DFT results

[DFT-r2SCAN] AlCr4Ta (#216): ħω_p (intraband, unscreened) = 3.89 eV, lowest-energy plasmon = 20.68 eV, plasmonic figure of merit −ε′/ε″ at 633 nm = 0.21, solar absorptivity of the opaque material = 35 %, visible light transmittance of a 10 nm film = 12 %, average imaginary part of the interband relative permittivity (800–2500 nm) = 51
[DFT-r2SCAN] SrMgPt2Al2 (P-3m1): ħω_p (intraband, unscreened) = 5.79 eV, lowest bare plasma energy over all polarisations = 2.86 eV, lowest-energy plasmon = 2.72 eV, width of the transparency window above the plasmon = 0.00 eV, plasmonic figure of merit −ε′/ε″ at 633 nm = 0.28, solar absorptivity of the opaque material = 35 %
[DFT-r2SCAN] Mg2Ag3Zn4 (C2/m): ħω_p (intraband, unscreened) = 7.53 eV, lowest bare plasma energy over all polarisations = 6.61 eV, lowest-energy plasmon = 10.16 eV, plasmonic figure of merit −ε′/ε″ at 633 nm = 1.1, solar absorptivity of the opaque material = 20 %, visible light transmittance of a 10 nm film = 19 %
[DFT-r2SCAN] InZnTiMg (#47): ħω_p (intraband, unscreened) = 3.30 eV, lowest bare plasma energy over all polarisations = 2.65 eV, lowest-energy plasmon = 13.29 eV, solar absorptivity of the opaque material = 47 %, visible light transmittance of a 10 nm film = 24 %, spectral extent of optical hyperbolicity = 0.00 eV
[DFT-r2SCAN] InCuSr (#12): ħω_p (intraband, unscreened) = 3.79 eV, lowest bare plasma energy over all polarisations = 2.75 eV, lowest-energy plasmon = 10.61 eV, plasmonic figure of merit −ε′/ε″ at 633 nm = 0.52, solar absorptivity of the opaque material = 37 %, visible light transmittance of a 10 nm film = 35 %
[DFT-r2SCAN] Mg3CuAg4 (I4/mmm): ħω_p (intraband, unscreened) = 8.27 eV, lowest-energy plasmon = 8.06 eV, plasmonic figure of merit −ε′/ε″ at 633 nm = 2.7, solar absorptivity of the opaque material = 16 %, visible light transmittance of a 10 nm film = 43 %, spectral extent of optical hyperbolicity = 0.00 eV
[DFT-r2SCAN] Al4PtSc (#63): ħω_p (intraband, unscreened) = 4.10 eV, lowest bare plasma energy over all polarisations = 2.53 eV, lowest-energy plasmon = 16.14 eV, plasmonic figure of merit −ε′/ε″ at 633 nm = 0.04, solar absorptivity of the opaque material = 38 %, visible light transmittance of a 10 nm film = 16 %
[DFT-r2SCAN] GaCdDy (#189): ħω_p (intraband, unscreened) = 1.72 eV, lowest bare plasma energy over all polarisations = 1.24 eV, lowest-energy plasmon = 12.37 eV, solar absorptivity of the opaque material = 43 %, visible light transmittance of a 10 nm film = 18 %, spectral extent of optical hyperbolicity = 0.00 eV
[DFT-r2SCAN] Ba6IrPt2 (R-3): ħω_p (intraband, unscreened) = 1.86 eV, lowest bare plasma energy over all polarisations = 1.74 eV, lowest-energy plasmon = 6.51 eV, solar absorptivity of the opaque material = 59 %, visible light transmittance of a 10 nm film = 48 %, spectral extent of optical hyperbolicity = 0.00 eV
[DFT-r2SCAN] WFeB2 (Amm2): ħω_p (intraband, unscreened) = 4.81 eV, lowest bare plasma energy over all polarisations = 4.36 eV, solar absorptivity of the opaque material = 42 %, visible light transmittance of a 10 nm film = 21 %, spectral extent of optical hyperbolicity = 0.00 eV, average imaginary part of the interband relative permittivity (800–2500 nm) = 33
[DFT-r2SCAN] NdFe4Al8 (I4/mmm): ħω_p (intraband, unscreened) = 3.84 eV, lowest bare plasma energy over all polarisations = 3.11 eV, lowest-energy plasmon = 16.83 eV, solar absorptivity of the opaque material = 44 %, visible light transmittance of a 10 nm film = 27 %, spectral extent of optical hyperbolicity = 0.00 eV
[DFT-r2SCAN] Ag2Mg3Y2 (#12): ħω_p (intraband, unscreened) = 4.53 eV, lowest bare plasma energy over all polarisations = 4.05 eV, lowest-energy plasmon = 10.94 eV, plasmonic figure of merit −ε′/ε″ at 633 nm = 0.85, solar absorptivity of the opaque material = 30 %, visible light transmittance of a 10 nm film = 37 %